{"compound": "Cu4CdHgSi2O8", "space_group": "Pm", "method": "PBEsol+D3(BJ)", "remark": "doubtful: it includes the strain energy of another functional's geometry", "ΔE_mix vs. Pmn21 Cu2HgSiO4 and Pmn21 Cu2CdSiO4 [meV per atom]": -0.483}